With DFT (PBE), we obtain for Ti2SrCaO6 (No. 38) an enthalpy of formation of -3.12 eV per atom. Calculations on SnTiPb2O6 (No. 107) with MACE-MPA-0 (machine-learned potential) yield an enthalpy of formation of -1.99 eV per atom. Calculations on GaIn2Lu (No. 123) with SevenNet-0 (machine-learned potential) yield an enthalpy of formation of -0.38 eV per atom. Calculations on Zn3CdO4 (No. 123) with r2SCAN meta-GGA yield an enthalpy of formation of -1.39 eV per atom. Calculations on Nb5C2N3 (No. 71) with DFT-LDA (remark: doubtful: it includes the strain energy of another functional's geometry) yield an enthalpy of formation of -1.24 eV per atom. Calculations on In2O3 (Fdd2) with DFT (PBEsol) yield an enthalpy of formation of -1.55 eV per atom. When In2O3 (Ia-3) is measured, the formation enthalpy is -930.9 kJ/mol (298 K). With DFT (PBEsol), we obtain for CrWV2N2 (No. 99) an enthalpy of formation of -0.81 eV per atom. With PET-OMat-S (machine-learned potential), we obtain for AlInTa4C2 (No. 187) an enthalpy of formation of -0.49 eV per atom. With vdW-DF-C09, we obtain for fluorite titanium dioxide (No. 225) an enthalpy of formation of -3.17 eV per atom. Experimentally, TiO2 (phase not stated) has a formation enthalpy of -944.7 kJ/mol (298 K). With DFT-LDA, we obtain for BiSbTe3 (No. 5) an enthalpy of formation of -0.04 eV per atom. Calculations on MnVAsSb (P3m1) with DFT (PBE) (remark: doubtful: it includes the strain energy of another functional's geometry) yield an enthalpy of formation of -0.13 eV per atom. With DFT (PBE), we obtain for Sn3C5 (No. 215) (remark: doubtful: it includes the strain energy of another functional's geometry) an enthalpy of formation of 1.17 eV per atom. Calculations on Fe3Mn2 (No. 12) with r2SCAN meta-GGA (remark: doubtful: it includes the strain energy of another functional's geometry) yield an enthalpy of formation of 0.26 eV per atom. Calculations on InGa (No. 166) with DFT (PBE) yield an enthalpy of formation of 0.05 eV per atom. With DFT (PBEsol), we obtain for GeSi4C5 (No. 119) an enthalpy of formation of -0.14 eV per atom. Calculations on ZnSn2CuO4 (No. 99) with AM05 (remark: doubtful: it includes the strain energy of another functional's geometry) yield an enthalpy of formation of -0.99 eV per atom. Calculations on MgHg2SeTe2 (No. 44) with PET-OMat-S (machine-learned potential) yield an enthalpy of formation of -0.45 eV per atom. With r2SCAN meta-GGA, we obtain for Zr2PbBaO6 (No. 121) an enthalpy of formation of -3.14 eV per atom. Calculations on antiperovskite Ca3PbO (Pm-3m) with r2SCAN+rVV10 yield an enthalpy of formation of -1.77 eV per atom. Calculations on AuCoZrLa (No. 38) with PET-OMat-S (machine-learned potential) yield an enthalpy of formation of -0.32 eV per atom. With SevenNet-0 (machine-learned potential), we obtain for hafnium silicate (HfSiO4) (No. 3) an enthalpy of formation of -3.09 eV per atom. Experimentally, HfSiO4 (hafnon (zircon structure), I41/amd) has a formation enthalpy of -2050.6 kJ/mol (298 K, drop solution calorimetry). Calculations on Ge3Si (No. 164) with DFT (PBEsol) yield an enthalpy of formation of 0.02 eV per atom. With r2SCAN meta-GGA, we obtain for sederholmite (nickel selenide) an enthalpy of formation of -0.27 eV per atom. Experimentally, NiSe (phase not stated) has a formation enthalpy of -14.1 kcal/mol, or -0.306 eV/atom (298 K). Calculations on SnNiAu2 (No. 225) with DFT-LDA yield an enthalpy of formation of 0.03 eV per atom. With PBE+U, we obtain for Al9Gd2Ca3 (No. 160) an enthalpy of formation of -0.34 eV per atom. With DFT (PBE), we obtain for AgNa2InO2 (No. 107) an enthalpy of formation of -0.86 eV per atom. Calculations on Ge2BiSbTe5 (No. 160) with PBE+rVV10L (remark: doubtful: it includes the strain energy of another functional's geometry) yield an enthalpy of formation of -0.13 eV per atom. Calculations on VBiC2 (No. 156) with DFT-LDA (remark: doubtful: it includes the strain energy of another functional's geometry) yield an enthalpy of formation of 0.88 eV per atom. Calculations on ZnMgSe2 (No. 8) with r2SCAN meta-GGA yield an enthalpy of formation of -1.15 eV per atom. Calculations on Ti2ZrBa3O9 (No. 123) with DFT (PBEsol) yield an enthalpy of formation of -3.26 eV per atom. With DFT (PBE), we obtain for Ti2NI (P-6m2) an enthalpy of formation of -0.48 eV per atom. With WC, we obtain for NbTa2P3 (No. 46) an enthalpy of formation of -0.44 eV per atom.